Simulation summary

## Sc₂S₂Se [Immm, orthorhombic], (100) face, slab thickness = 11.1 Å
PBEsol results
calculated smallest direct gap: 1.172 eV

## Ag2TlAsS4 [I222]
r2SCAN results
calculated smallest direct gap: 1.151 eV

## BaCdS2 [Pnma], (001) surface, 13.8 Å film
HISS results
calculated smallest direct gap: 3.477 eV

## NiTa₂S₆ [C2/m, monoclinic]
HSE06+D3(BJ) results
remark: doubtful
calculated smallest direct gap: 0.789 eV

## ordered Cd₀.₅Hg₀.₅S [R3̄m, rhombohedral], (101̄0) face, slab thickness = 5.9 Å
HSEsol results
calculated smallest direct gap: 1.040 eV

## Sr₆SeTe₅ [C2/m, monoclinic], (010) face, slab thickness = 20.8 Å
HSE06 results
calculated smallest direct gap: 2.216 eV

## KCNS [Pbcm]
HSE06@PBE results
calculated smallest direct gap: 5.336 eV

## Ga₂S₂Te [Cc, monoclinic], (010) face, slab thickness = 6.9 Å
HSEsol results
calculated smallest direct gap: 1.937 eV